Relaxed structures from a DFT study of interstitial O near the interface of Al2O3 on As-terminated In0.5Ga0.5As(001)

They can include metastable forms and reference structures, such as a clean host or a free molecule. Learned potentials proposed many of the starting structures, and made any amorphous part.

A periodic cell (Al58As56Ga24H4In24O82, charge -1, net moment 1 μB), relaxed in r2SCAN:
248
Lattice="11.849 0 0 0 11.7451 0 -0.5169 -0.4714 31.2563" pbc="T T T"
As 0.881 0.7 0.231
As 7.965 2.119 0.203
As 4.144 4.716 0.214
As 8.113 7.757 0.259
As 10.616 4.813 0.401
H 5.245 5.741 0.435
As 0.638 6.482 0.504
As 9.607 9.708 0.628
As 3.43 9.333 0.652
In 5.772 8.72 1.541
In 11.779 2.735 1.552
In 5.73 2.914 1.644
Ga 2.619 11.453 1.608
Ga 8.518 0.014 1.702
Ga 2.605 5.7 1.89
Ga 8.987 5.919 1.857
In 11.681 8.592 1.883
As 4.105 1.283 2.982
As 10.071 1.361 3.097
As 7.371 4.388 3.102
As 4.176 7.168 3.165
As 7.258 10.161 3.175
As 1.414 4.083 3.274
As 1.379 10.107 3.308
As 10.123 7.263 3.506
Ga 2.845 2.688 4.648
Ga 8.677 2.794 4.555
In 5.65 11.631 4.606
In 11.712 5.606 4.747
In 5.696 5.684 4.673
Ga 2.801 8.604 4.657
Ga 8.634 8.72 4.748
In 11.565 11.588 4.659
As 1.425 1.25 6.097
As 7.324 1.308 6.05
As 4.165 4.154 6.141
As 10.029 4.172 6.123
As 1.457 7.133 6.137
As 7.28 7.182 6.137
As 4.135 10.106 6.107
As 10.03 10.132 6.186
In 5.766 2.712 7.61
In 11.682 2.727 7.574
Ga 2.791 5.648 7.577
Ga 8.672 5.68 7.552
In 11.663 8.594 7.581
In 5.711 8.652 7.621
Ga 2.768 11.531 7.582
Ga 8.663 11.6 7.583
As 10.064 1.272 9.031
As 1.421 4.207 9.045
As 7.341 4.216 9.049
As 4.142 7.107 9.037
As 10.053 7.105 9.024
As 1.425 10.055 9.041
As 4.157 1.231 9.054
As 7.334 10.111 9.061
Ga 2.813 2.739 10.484
Ga 8.721 2.744 10.492
In 5.714 5.644 10.532
In 11.621 5.626 10.526
Ga 2.772 8.549 10.5
Ga 8.686 8.576 10.484
In 11.672 11.539 10.482
In 5.765 11.556 10.58
As 1.41 1.307 11.908
As 4.191 9.973 11.937
As 10.109 10.015 11.9
As 7.388 1.326 11.997
As 4.187 4.128 12.022
As 10.069 4.124 12.021
As 1.391 7.079 11.956
As 7.33 7.094 11.965
Ga 2.821 11.542 13.238
Ga 8.801 11.537 13.341
Ga 2.716 5.557 13.412
Ga 8.67 5.601 13.436
In -0.187 8.566 13.439
In -0.169 2.679 13.538
In 5.754 8.515 13.514
In 5.86 2.764 13.604
As 1.461 10.161 14.706
As 4.149 1.179 14.754
As 9.993 7.071 14.826
As 7.444 10.108 14.754
As 10.243 1.012 14.923
As 4.011 7.031 14.855
As 1.43 4.127 15.03
As 7.355 4.332 15.15
Ga 2.902 8.81 16.188
In 5.684 11.41 16.213
In -0.175 5.758 16.33
Ga 8.77 8.674 16.292
Ga 2.799 2.445 16.408
In 5.511 5.704 16.556
In -0.044 11.376 16.581
Ga 8.416 3.217 17.183
As 0.816 7.941 17.411
H 8.637 -0.016 17.502
As 6.601 7.935 17.541
As 7.516 0.986 17.612
As 4.537 3.51 17.72
As 2.134 0.486 17.75
As 4.672 9.555 17.762
As 10.663 9.366 17.876
As 10.236 4.621 18.179
H 1.14 7.589 18.849
O 7.567 3.587 18.918
Al 3.056 4.002 19.462
Al 8.276 4.999 19.682
O 1.458 4.726 19.792
O 9.761 11.425 19.829
O 0.052 2.01 19.898
Al 7.461 1.999 19.927
Al -0.097 3.793 19.9
O 6.876 6.036 19.907
Al 1.609 1.076 20.04
Al 7.029 7.935 19.986
O 6.883 9.746 20.158
O 4.457 0.37 20.357
Al 10.467 1.096 20.437
O 9.185 2.315 20.511
O 8.723 7.842 20.486
Al 8.328 10.749 20.501
O 2.771 2.511 20.55
O 3.848 5.235 20.575
Al 5.685 10.971 20.699
O 7.174 0.335 20.84
O 6.04 2.769 20.81
Al 4.465 1.968 20.866
Al 5.469 5.864 20.932
Al 2.164 5.914 21.065
O 5.465 7.614 21.173
O 1.053 -0.059 21.252
O 8.754 4.809 21.427
O 2.64 7.604 21.434
O 0.417 6.432 21.619
O 11.24 3.834 21.651
Al 9.722 8.396 21.775
O 11.484 8.942 21.894
O 9.053 10.061 22.015
Al 9.373 3.236 22.052
Al 4.149 8.42 22.056
O 4.761 10.137 22.07
O 10.501 0.995 22.289
O 6.285 5.157 22.403
Al 1.057 7.921 22.389
Al 0.616 10.45 22.352
Al 6.207 3.327 22.517
O 4.364 2.708 22.576
O 2.04 4.866 22.555
O 7.834 2.549 22.732
Al 0.224 5.042 22.654
Al 8.025 5.784 22.694
Al 2.749 3.338 22.923
O 9.11 7.176 23.017
O 1.919 9.494 23.023
Al 9.785 11.248 23.044
Al 11.455 2.057 23.372
O 1.291 2.507 23.37
Al 4.808 11.053 23.631
O 5.91 0.826 23.783
O 10.132 3.147 23.757
O 4.057 7.804 23.764
O 11.346 10.838 23.765
O 8.515 -0.027 24.126
Al 7.523 1.455 24.066
O 1.206 7.428 24.111
O 3.558 0.598 24.186
O 8.342 4.907 24.254
O -0.345 5.256 24.333
O 6.085 3.299 24.356
O 6.135 10.055 24.406
Al 4.661 2.032 24.489
O 6.943 6.846 24.618
Al 2.546 8.68 24.572
O 3.2 3.344 24.721
Al 8.675 7.46 24.759
Al 5.234 7.218 24.925
O 8.952 9.136 24.902
O 3.756 10.046 24.877
O -0.034 1.456 25.016
Al 9.946 4.518 24.982
Al 6.652 4.916 25.022
Al 7.762 10.327 25.007
Al 1.522 2.411 25.287
O 4.95 5.517 25.334
Al 0.79 6.23 25.338
Al -0.166 -0.237 25.363
Al 3.005 -0.245 25.706
O 7.928 1.76 25.806
Al 3.52 4.653 25.902
O 1.319 10.771 25.899
O 2.405 5.948 25.997
O 9.643 6.617 25.963
Al 5.315 9.93 26.028
O 4.946 2.059 26.309
O 0.97 3.677 26.324
O 2.22 8.488 26.336
O 2.445 1.323 26.363
O 5.222 8.188 26.404
O 10.322 0.102 26.482
O 9.857 3.553 26.478
Al 9.559 1.757 26.585
O 7.059 10.329 26.637
Al 6.581 2.515 26.683
O 6.843 4.278 26.685
O 4.382 11.161 26.931
O 0.276 6.784 26.953
Al 10.516 7.549 27.236
O 11.107 9.259 27.244
Al 1.098 9.581 27.329
O 3.457 3.884 27.534
Al 2.123 7.036 27.513
Al 3.511 2.063 27.588
Al 1.103 3.679 28.048
Al 10.612 10.848 27.959
Al 5.17 7.693 28.119
Al 9.683 3.769 28.312
Al 6.749 4.943 28.31
O 3.812 6.58 28.298
O 8.456 8.477 28.294
Al 7.699 10.045 28.255
O 9.392 1.98 28.368
O 6.912 2.115 28.357
O 0.457 11.137 28.365
O 6.573 6.674 28.466
O 1.841 2.15 28.695
O 11.343 4.145 28.73
O 1.668 5.346 28.747
O 1.753 8.504 28.677
O 9.049 11.146 28.711
Al 4.754 11.261 28.691
O 8.445 4.974 28.778
O 4.475 1.381 28.946
O 10.33 6.796 28.864
O 4.691 9.225 28.873
Al 3.61 4.943 29.02
O 6.56 11.214 29.034
Al 7.997 0.864 29.141
Al 8.439 6.901 29.116
O 5.437 4.17 29.199
O 2.969 11.097 29.245
Al -0.087 5.785 29.344
Al 1.522 0.475 29.367
Al 3.024 9.335 29.617
Al 5.714 2.427 29.654
H 9.528 9.419 30.455

A periodic cell (Al58As56Ga24H4In24O82, charge -2), relaxed in r2SCAN:
248
Lattice="11.849 0 0 0 11.7451 0 -0.5169 -0.4714 31.2563" pbc="T T T"
As 0.896 0.721 0.223
As 7.962 2.146 0.186
As 4.14 4.721 0.193
As 8.111 7.754 0.264
As 10.603 4.807 0.381
H 5.234 5.75 0.43
As 0.619 6.484 0.459
As 3.438 9.346 0.627
As 9.597 9.714 0.64
In 5.769 8.722 1.546
In 11.772 2.741 1.553
In 5.729 2.922 1.634
Ga 2.622 11.456 1.603
Ga 8.508 0.027 1.701
Ga 2.59 5.703 1.867
Ga 8.986 5.916 1.855
In 11.678 8.582 1.875
As 4.106 1.285 2.989
As 10.062 1.366 3.108
As 7.365 4.389 3.112
As 4.162 7.165 3.166
As 7.251 10.166 3.189
As 1.404 4.092 3.278
As 1.375 10.103 3.304
As 10.122 7.257 3.51
Ga 8.666 2.796 4.577
In 5.639 11.628 4.628
Ga 2.835 2.686 4.654
In 5.685 5.681 4.684
Ga 2.789 8.598 4.67
In 11.558 11.578 4.665
In 11.701 5.603 4.771
Ga 8.63 8.713 4.76
As 1.416 1.24 6.112
As 7.313 1.306 6.078
As 4.123 10.095 6.133
As 4.159 4.142 6.157
As 10.016 4.172 6.156
As 1.448 7.128 6.164
As 7.274 7.173 6.158
As 10.028 10.121 6.203
In 11.665 2.708 7.599
Ga 2.78 5.628 7.601
Ga 8.66 5.681 7.604
In 11.653 8.586 7.622
Ga 2.749 11.515 7.617
Ga 8.655 11.587 7.606
In 5.748 2.7 7.651
In 5.702 8.634 7.652
As 4.143 1.205 9.096
As 10.056 1.247 9.065
As 1.406 4.184 9.069
As 7.321 4.208 9.096
As 4.128 7.084 9.066
As 10.043 7.112 9.085
As 1.409 10.042 9.097
As 7.331 10.098 9.088
Ga 2.776 2.699 10.528
Ga 8.707 2.719 10.527
In 5.687 5.633 10.594
In 11.622 5.608 10.566
Ga 2.765 8.516 10.55
Ga 8.681 8.6 10.561
In 5.752 11.513 10.624
In 11.644 11.514 10.553
As 1.389 1.274 11.983
As 7.364 1.301 12.036
As 10.064 4.096 12.044
As 1.384 7.051 12.018
As 7.304 7.107 12.012
As 4.199 9.917 11.992
As 10.069 10.049 12.03
As 4.129 4.104 12.057
Ga 2.812 11.47 13.285
Ga 8.638 5.574 13.432
Ga 8.749 -0.159 13.496
Ga 2.7 5.533 13.509
In -0.195 8.539 13.502
In -0.182 2.666 13.601
In 5.792 2.723 13.608
In 5.744 8.483 13.639
As 4.138 1.101 14.804
As 9.955 7.029 14.849
As 1.466 10.109 14.77
As 7.406 10.129 14.904
As 4.091 6.874 14.98
As 10.137 1.183 15.129
As 1.371 4.106 15.136
As 7.338 4.266 15.112
Ga 2.905 8.675 16.182
Ga 8.766 8.629 16.35
Ga 2.731 2.34 16.425
In 5.608 11.373 16.41
Ga 8.745 2.759 16.51
In 11.491 5.657 16.458
In -0.059 11.348 16.576
In 5.603 5.5 16.804
As 0.786 7.839 17.41
As 6.636 7.8 17.627
H 8.422 0.136 17.783
As 2.12 0.403 17.808
As 7.325 1.188 17.796
As 4.464 3.316 17.782
As 4.623 9.398 17.825
As 10.688 9.332 17.876
As 9.948 4.388 18.203
H 1.124 7.557 18.86
O 6.47 4.943 19.397
Al 2.988 3.979 19.463
O 0.007 1.988 19.846
O 1.381 4.695 19.75
Al 8.151 5.137 19.805
Al -0.172 3.766 19.89
O 9.713 11.382 19.895
Al 7.12 8.067 20.049
Al 1.566 1.079 20.062
O 6.727 9.776 20.062
Al 7.488 1.607 20.235
O 8.876 8.672 20.307
O 4.491 0.361 20.369
Al 10.454 1.053 20.419
O 9.131 2.252 20.452
O 3.798 5.215 20.509
O 2.726 2.508 20.646
Al 8.395 10.446 20.55
Al 5.563 5.725 20.703
Al 4.493 1.991 20.766
O 6.146 2.628 20.785
O 7.698 6.577 20.79
Al 5.658 10.934 20.785
Al 2.158 5.908 21.029
O 5.411 7.507 20.971
O 7.229 0.098 21.093
O 0.969 -0.027 21.272
O 8.801 4.599 21.418
O 2.622 7.6 21.414
O 0.406 6.44 21.587
O 11.285 3.755 21.677
Al 9.782 8.531 21.81
O -0.323 8.982 21.906
Al 4.192 8.312 21.976
Al 9.374 3.091 22.084
O 4.744 10.059 22.085
O 9.068 10.11 22.24
O 10.436 1.129 22.299
O 6.262 5.077 22.315
Al 8.032 5.838 22.423
Al 1.071 7.926 22.378
Al 0.616 10.476 22.393
O 4.421 2.689 22.512
Al 6.246 3.293 22.478
O 2.031 4.836 22.501
Al 0.226 5.045 22.616
O 7.834 2.409 22.719
Al 2.761 3.283 22.77
O 9.165 7.222 22.905
O 1.903 9.509 23.049
Al 9.777 11.385 23.106
O 1.329 2.465 23.343
Al -0.383 2.159 23.373
Al 4.804 11.01 23.636
O 4.068 7.8 23.72
O 5.894 0.776 23.833
O 10.097 3.177 23.792
O 11.361 10.958 23.771
O 3.544 0.588 24.149
Al 7.49 1.426 24.124
O 8.348 5.023 24.13
O 1.242 7.393 24.085
O 8.525 -0.023 24.249
O 6.139 3.265 24.332
O -0.314 5.244 24.294
Al 4.657 2.028 24.447
O 6.147 10.007 24.398
Al 2.567 8.668 24.539
O 3.225 3.348 24.641
O 6.924 6.888 24.593
Al 8.677 7.376 24.659
Al 6.671 4.954 24.905
Al 5.231 7.228 24.901
O 3.762 10.044 24.881
O -0.042 1.563 25.041
Al 9.919 4.617 24.956
O 8.943 9.031 25.003
Al 7.78 10.257 25.012
Al 1.567 2.462 25.234
O 4.961 5.51 25.254
Al 0.845 6.172 25.307
Al -0.134 -0.137 25.372
Al 3.009 -0.226 25.684
O 7.938 1.805 25.828
Al 3.542 4.65 25.838
O 9.688 6.534 25.871
O 1.321 10.823 25.908
O 2.475 5.988 25.975
Al 5.318 9.934 26.024
O 2.457 1.36 26.324
O 4.947 2.098 26.281
O 1.042 3.762 26.266
O 2.2 8.517 26.302
O 5.191 8.19 26.391
O 10.348 0.147 26.484
O 9.859 3.615 26.452
Al 9.586 1.813 26.551
Al 6.58 2.589 26.639
O 6.857 4.348 26.616
O 7.043 10.333 26.637
O 0.309 6.762 26.915
O 4.384 11.191 26.911
Al 10.551 7.526 27.131
O 11.103 9.253 27.213
Al 1.091 9.602 27.303
Al 3.523 2.095 27.548
O 3.471 3.912 27.499
Al 2.155 7.07 27.472
Al 10.595 10.849 27.93
Al 1.122 3.716 28.002
Al 5.185 7.725 28.107
O 9.401 2.033 28.342
O 6.912 2.197 28.328
Al 9.688 3.82 28.272
Al 6.757 4.976 28.255
O 3.823 6.622 28.3
Al 7.673 10.102 28.263
O 6.581 6.702 28.446
O 8.399 8.542 28.374
O 0.439 11.135 28.365
O 1.767 8.529 28.648
O 1.825 2.172 28.651
O 11.357 4.185 28.683
O 1.689 5.369 28.722
O 9.041 11.196 28.685
Al 4.752 11.312 28.667
O 8.445 5.009 28.756
O 10.324 6.826 28.782
O 4.471 1.428 28.923
O 4.706 9.264 28.857
Al 3.623 4.973 28.984
O 6.55 11.294 29.016
Al 8.006 0.935 29.092
Al 8.431 6.936 29.095
O 5.437 4.221 29.166
O 2.968 11.131 29.225
Al 1.511 0.498 29.335
Al -0.073 5.831 29.271
Al 5.712 2.478 29.622
Al 3.035 9.365 29.589
H 9.505 9.435 30.464

A periodic cell (Al58As56Ga24H4In24O82, charge -2), relaxed in r2SCAN:
248
Lattice="11.849 0 0 0 11.7451 0 -0.5169 -0.4714 31.2563" pbc="T T T"
As 0.89 0.735 0.229
As 7.997 2.091 0.182
As 4.195 4.777 0.249
As 8.127 7.773 0.258
As 10.732 4.977 0.444
H 5.299 5.814 0.383
As 0.762 6.634 0.534
As 9.624 9.729 0.623
As 3.461 9.396 0.67
In -0.009 2.824 1.521
In 5.812 8.786 1.537
In 5.783 3.01 1.65
Ga 2.663 11.539 1.593
Ga 8.559 0.073 1.69
Ga 2.686 5.803 1.923
Ga 9.035 6.028 1.879
In 11.717 8.712 1.91
As 4.141 1.389 2.976
As 10.112 1.466 3.069
As 7.431 4.485 3.096
As 4.233 7.28 3.191
As 7.281 10.261 3.165
As 1.45 4.185 3.265
As 1.429 10.227 3.317
As 10.166 7.375 3.526
In 5.686 0.005 4.604
In 11.616 -0.012 4.65
Ga 2.882 2.814 4.644
Ga 8.731 2.907 4.552
In 5.766 5.802 4.676
Ga 2.848 8.732 4.67
Ga 8.673 8.86 4.743
In 11.759 5.714 4.754
As 7.344 1.458 6.038
As 1.449 1.406 6.099
As 4.178 4.317 6.12
As 10.049 4.317 6.131
As 1.482 7.277 6.132
As 7.311 7.34 6.133
As 4.159 10.255 6.12
As 10.059 10.294 6.165
Ga 2.785 -0.045 7.589
Ga 8.693 0.023 7.569
In 5.775 2.887 7.581
In 11.703 2.882 7.585
Ga 2.821 5.819 7.586
Ga 8.7 5.862 7.559
In 5.745 8.809 7.632
In 11.692 8.763 7.563
As 4.156 1.44 9.031
As 10.072 1.442 9.034
As 1.431 4.388 9.036
As 7.312 4.422 9.017
As 4.142 7.309 9.05
As 10.069 7.32 9.021
As 1.417 10.245 9.035
As 7.358 10.305 9.048
Ga 8.687 2.948 10.433
In 5.783 0.037 10.534
In 11.67 -0.035 10.515
Ga 2.799 2.923 10.496
In 11.645 5.837 10.504
Ga 2.778 8.784 10.513
Ga 8.731 8.826 10.505
In 5.713 5.857 10.551
As 1.383 1.506 11.929
As 10.009 4.356 11.918
As 1.372 7.322 11.937
As 7.331 7.367 11.933
As 4.166 10.297 11.907
As 7.381 1.545 11.976
As 4.138 4.356 12.011
As 10.081 10.285 12.01
Ga 2.807 0.054 13.327
In 11.546 2.88 13.432
Ga 2.672 5.82 13.416
Ga 8.666 5.851 13.363
In 5.804 8.909 13.421
Ga 8.765 0.115 13.465
In 5.801 2.96 13.539
In -0.172 8.786 13.485
As 4.147 7.333 14.659
As 9.962 7.275 14.828
As 1.475 10.369 14.762
As 4.129 1.48 14.865
As 1.232 4.34 14.872
As 7.395 10.448 14.867
As 7.41 4.473 15.015
As 10.152 1.426 15.118
Ga 2.945 8.912 16.133
In 5.666 5.947 16.349
Ga 8.806 8.938 16.267
In 5.576 -0.056 16.407
Ga 2.707 2.863 16.422
In 11.541 5.859 16.393
Ga 8.775 3.007 16.518
In 0.023 -0.107 16.602
As 3.318 5.196 17.053
As 0.821 8.034 17.356
As 6.676 8.098 17.486
H 8.361 0.418 17.734
As 2.168 0.8 17.776
As 7.289 1.486 17.8
As 10.719 9.55 17.834
As 4.69 9.654 17.806
As 10.114 4.554 18.249
H 1.164 7.724 18.799
O 4.046 2.728 19.15
Al 3.263 4.205 19.141
O 9.636 -0.266 19.771
O 1.575 4.498 19.837
O 6.941 5.882 19.783
O -0.036 1.917 19.879
Al -0.02 3.692 19.873
Al 6.954 7.818 19.9
Al 8.697 5.701 19.972
Al 1.489 0.95 20.146
O 6.96 9.588 20.218
Al 7.425 1.741 20.265
O 4.596 0.287 20.444
O 8.802 7.482 20.434
Al 10.392 1.084 20.467
O 9.105 2.347 20.499
Al 8.366 10.623 20.502
O 3.929 5.153 20.574
Al 4.337 1.961 20.65
O 6.102 2.762 20.782
Al 5.698 10.808 20.754
Al 5.565 5.681 20.872
O 7.217 0.129 21.02
Al 2.246 5.648 21.135
O 5.543 7.459 21.113
O 0.779 11.411 21.102
O 2.496 1.962 21.193
O 2.707 7.391 21.471
O 11.198 3.762 21.589
O 8.778 4.945 21.596
O 0.493 6.249 21.63
Al 9.817 8.207 21.756
O -0.315 8.723 21.894
O 9.17 9.876 21.919
Al 9.342 3.304 22.025
Al 4.212 8.223 22.034
O 4.79 9.942 22.082
O 10.405 0.935 22.313
Al 0.591 10.263 22.333
O 6.273 5.074 22.421
Al 1.136 7.739 22.374
Al 6.145 3.249 22.487
O 4.405 2.649 22.578
O 2.001 4.527 22.57
O 7.819 2.494 22.688
Al 2.607 2.866 22.708
Al 0.226 4.867 22.657
Al 7.897 5.836 22.909
O 9.23 7.111 23.043
O 1.926 9.354 23.006
Al 9.774 11.118 23.005
Al 11.264 1.952 23.52
O 1.145 2.236 23.617
Al 4.815 10.93 23.613
O 10.076 3.209 23.713
O 11.35 10.758 23.731
O 5.904 0.688 23.767
O 4.119 7.673 23.754
O 8.476 -0.131 24.029
Al 7.503 1.376 24.012
O 1.304 7.261 24.096
O 3.537 0.47 24.155
O -0.313 5.159 24.341
O 7.048 6.98 24.304
Al 4.646 1.908 24.422
O 6.119 3.101 24.361
O 8.266 4.855 24.388
O 6.152 9.955 24.429
Al 2.595 8.539 24.543
O 3.21 3.199 24.746
Al 8.768 7.506 24.733
Al 5.374 7.134 24.845
O 9.032 9.168 24.903
O 3.76 9.924 24.862
Al 9.938 4.527 25.009
Al 7.772 10.296 25.041
Al 6.667 4.593 25.112
O 11.267 1.38 25.208
Al 1.627 2.408 25.344
O 5.104 5.429 25.32
Al 0.888 6.055 25.31
Al -0.29 11.355 25.386
Al 2.979 -0.367 25.674
O 8.003 1.627 25.748
Al 3.634 4.538 25.858
O 9.672 6.553 25.921
O 1.259 10.694 25.885
O 2.505 5.821 25.987
Al 5.322 9.811 26.031
O 4.974 1.868 26.283
O 2.231 8.396 26.314
O 2.419 1.198 26.362
Al 9.742 1.605 26.413
O 9.849 3.504 26.447
O 0.931 3.577 26.373
O 5.305 8.045 26.372
O 10.194 -0.246 26.518
Al 6.629 2.255 26.683
O 7.06 10.248 26.667
O 6.827 4.033 26.758
O 0.353 6.612 26.912
O 4.354 11.024 26.922
Al 10.619 7.356 27.221
O 11.144 9.062 27.298
Al 1.108 9.476 27.325
O 3.539 3.764 27.496
Al 2.158 6.937 27.48
Al 3.549 1.941 27.556
Al 10.585 10.635 28.005
Al 1.068 3.538 28.096
Al 5.194 7.539 28.091
Al 9.679 3.619 28.234
O 9.469 1.82 28.251
O 3.813 6.446 28.286
O 8.381 8.36 28.339
Al 7.664 9.938 28.306
O 6.957 1.917 28.359
Al 6.752 4.748 28.362
O 0.435 10.996 28.384
O 6.572 6.486 28.465
O 1.866 2.031 28.684
O 1.777 8.374 28.66
Al 4.749 11.134 28.679
O 11.312 3.982 28.776
O 8.455 4.807 28.8
O 1.665 5.145 28.807
O 10.334 6.636 28.834
O 4.685 9.068 28.839
O 9.052 10.986 28.811
O 4.483 1.247 28.93
Al 3.586 4.805 29.007
Al 8.117 0.77 29.127
Al 8.433 6.768 29.103
O 6.525 11.076 29.082
O 5.447 3.979 29.246
O 2.958 10.971 29.212
Al 1.521 0.358 29.344
Al -0.131 5.602 29.451
Al 5.751 2.239 29.644
Al 3.035 9.212 29.599
H 9.569 9.402 30.458

A periodic cell (Al58As56Ga24H4In24O82, charge -1, net moment 1 μB), relaxed in r2SCAN:
248
Lattice="11.849 0 0 0 11.7451 0 -0.5169 -0.4714 31.2563" pbc="T T T"
As 0.917 0.751 0.242
As 7.987 2.093 0.167
As 4.202 4.791 0.249
As 8.146 7.793 0.257
As 10.794 5.021 0.448
H 5.31 5.828 0.353
As 0.818 6.688 0.534
As 9.649 9.748 0.621
As 3.495 9.413 0.661
In 0.034 2.85 1.529
In 5.843 8.808 1.546
Ga 2.7 11.554 1.596
Ga 8.582 0.092 1.695
In 5.807 3.036 1.657
Ga 2.722 5.835 1.937
Ga 9.069 6.055 1.875
In 11.746 8.743 1.922
As 4.182 1.403 2.993
As 10.147 1.488 3.074
As 7.473 4.502 3.102
As 4.273 7.304 3.211
As 7.322 10.273 3.183
As 1.491 4.213 3.283
As 1.47 10.248 3.331
As 10.203 7.391 3.534
In 5.736 0.025 4.623
Ga 8.774 2.925 4.568
In 11.658 0.011 4.661
Ga 2.931 2.836 4.657
In 5.813 5.821 4.689
Ga 2.888 8.754 4.692
In -0.05 5.739 4.774
Ga 8.719 8.874 4.763
As 1.496 1.43 6.114
As 7.4 1.47 6.072
As 4.211 10.274 6.145
As 4.247 4.32 6.15
As 10.096 4.333 6.156
As 1.529 7.292 6.164
As 7.364 7.347 6.158
As 10.112 10.307 6.191
Ga 2.847 -0.009 7.601
Ga 8.754 0.034 7.604
In -0.098 2.895 7.608
In 5.849 2.898 7.631
Ga 2.877 5.82 7.6
Ga 8.749 5.871 7.591
In -0.104 8.783 7.599
In 5.797 8.818 7.649
As 4.224 1.447 9.087
As 10.135 1.454 9.084
As 1.496 4.383 9.066
As 7.403 4.416 9.087
As 4.209 7.298 9.071
As 10.121 7.325 9.059
As 1.481 10.291 9.052
As 7.409 10.31 9.08
Ga 2.87 2.939 10.544
Ga 8.788 2.952 10.53
In -0.154 5.819 10.519
Ga 2.854 8.816 10.482
Ga 8.775 8.831 10.533
In -0.096 0.002 10.563
In 5.852 0.033 10.59
In 5.766 5.836 10.586
As 1.403 7.396 11.88
As 1.506 1.497 12.018
As 10.175 4.316 12.045
As 7.397 7.335 11.967
As 4.26 10.233 11.953
As 10.142 10.307 12.019
As 7.419 1.568 12.052
As 4.18 4.37 12.093
Ga 2.738 5.991 13.348
Ga 2.893 -0.041 13.372
Ga 8.726 5.804 13.384
Ga 8.859 0.143 13.478
In -0.154 8.772 13.481
In 5.877 8.833 13.5
In -0.054 2.89 13.62
In 5.799 2.933 13.657
As 4.152 7.337 14.792
As 9.977 7.285 14.839
As 1.477 10.336 14.783
As 7.561 10.37 14.85
As 4.236 1.285 14.966
As 7.431 4.481 15.048
As 1.319 4.715 14.96
As 10.233 1.466 15.186
Ga 2.946 8.967 16.214
Ga 8.84 8.873 16.332
In 5.817 -0.205 16.368
In 5.612 5.851 16.446
Ga 8.781 3.025 16.54
In 11.47 5.984 16.509
In -0.016 -0.187 16.61
As 3.234 4.461 16.571
Ga 3.189 2.068 17.149
As 0.847 8.081 17.484
As 6.665 8.066 17.489
H 8.455 0.464 17.826
As 7.336 1.483 17.819
As 4.714 9.669 17.844
As 10.706 9.53 17.924
As 2.158 0.122 18.051
As 10.08 4.56 18.26
H 1.173 7.779 18.933
O 3.925 2.763 18.963
Al 3.121 4.301 18.953
O 1.509 4.544 19.733
O 9.615 -0.269 19.784
O -0.039 1.899 19.841
O 6.918 5.895 19.757
Al -0.069 3.682 19.856
Al 6.935 7.843 19.892
Al 8.664 5.719 19.97
Al 1.441 0.888 20.22
O 6.931 9.61 20.213
O 4.594 0.353 20.32
Al 7.396 1.78 20.3
O 3.878 5.205 20.345
O 8.769 7.495 20.431
Al 10.376 1.081 20.473
Al 4.29 2.012 20.547
O 9.1 2.362 20.473
Al 8.327 10.646 20.517
O 6.014 2.824 20.683
Al 5.647 10.838 20.695
Al 5.516 5.703 20.798
O 7.168 0.154 21.006
O 2.481 2.018 21.105
Al 2.205 5.673 21.059
O 5.496 7.475 21.072
O 0.687 -0.287 21.241
O 2.681 7.394 21.437
O 11.18 3.755 21.577
O 8.731 4.95 21.584
O 0.465 6.251 21.58
Al 9.776 8.218 21.76
O -0.355 8.713 21.913
O 9.133 9.887 21.925
Al 9.302 3.313 22.007
Al 4.177 8.247 22.005
O 4.725 9.984 22.027
O 10.346 0.947 22.319
Al 6.078 3.277 22.428
O 6.201 5.093 22.357
Al 1.108 7.727 22.362
Al 0.527 10.241 22.4
O 4.365 2.662 22.514
O 2.001 4.54 22.477
O 7.736 2.481 22.581
Al 0.22 4.875 22.625
Al 2.582 2.88 22.672
Al 7.834 5.853 22.89
O 9.198 7.104 23.028
O 1.887 9.334 23.007
Al 9.724 11.125 23.022
Al 11.221 1.971 23.504
O 1.102 2.28 23.56
Al 4.769 10.934 23.589
O 5.85 0.693 23.732
O 9.999 3.202 23.697
O 4.092 7.682 23.721
O 11.287 10.754 23.765
O 8.412 -0.107 24.012
Al 7.439 1.407 23.976
O 3.485 0.476 24.116
O 1.289 7.218 24.07
O 6.088 3.097 24.301
O -0.34 5.138 24.303
O 7.01 7.003 24.253
Al 4.602 1.907 24.396
O 8.207 4.857 24.36
O 6.102 9.959 24.398
Al 2.566 8.519 24.536
O 3.172 3.208 24.695
Al 8.731 7.519 24.71
Al 5.341 7.13 24.814
O 3.716 9.927 24.837
O 8.983 9.184 24.87
Al 9.89 4.55 24.985
Al 7.718 10.308 25.014
Al 6.627 4.566 25.102
O 11.284 1.411 25.2
Al 1.568 2.418 25.307
O 5.076 5.421 25.283
Al 0.864 6.018 25.3
Al -0.31 -0.364 25.397
Al 2.941 -0.359 25.65
O 7.959 1.653 25.717
Al 3.601 4.534 25.835
O 9.641 6.55 25.886
O 1.23 10.704 25.881
O 2.492 5.832 25.97
Al 5.276 9.809 26.006
O 4.937 1.881 26.248
O 2.382 1.218 26.319
O 0.918 3.623 26.332
O 5.269 8.039 26.342
O 2.191 8.397 26.299
Al 9.698 1.625 26.398
O 9.815 3.518 26.421
O 10.161 -0.215 26.502
O 7.013 10.248 26.641
Al 6.59 2.243 26.683
O 6.786 4.023 26.747
O 0.322 6.606 26.883
O 4.317 11.038 26.892
Al 10.593 7.35 27.201
O 11.107 9.065 27.272
Al 1.075 9.478 27.316
Al 3.504 1.946 27.533
O 3.506 3.767 27.474
Al 2.121 6.935 27.47
Al 10.544 10.637 27.982
Al 1.037 3.555 28.064
Al 5.161 7.538 28.067
O 9.423 1.832 28.227
Al 9.644 3.628 28.212
O 3.781 6.448 28.273
O 8.345 8.362 28.312
Al 7.623 9.938 28.282
O 6.916 1.909 28.352
Al 6.718 4.749 28.352
O 0.39 11.001 28.374
O 6.54 6.487 28.452
O 1.824 2.033 28.644
O 1.745 8.377 28.648
O 11.28 3.981 28.746
Al 4.712 11.136 28.652
O 8.422 4.809 28.789
O 1.634 5.146 28.797
O 10.305 6.635 28.817
O 4.654 9.074 28.801
O 9.012 10.987 28.786
O 4.442 1.25 28.904
Al 3.554 4.806 28.995
Al 8.079 0.766 29.117
Al 8.404 6.776 29.09
O 6.489 11.079 29.059
O 5.411 3.975 29.227
O 2.92 10.969 29.181
Al 1.488 0.362 29.325
Al -0.184 5.585 29.476
Al 5.709 2.235 29.638
Al 3.01 9.213 29.581
H 9.598 9.42 30.456
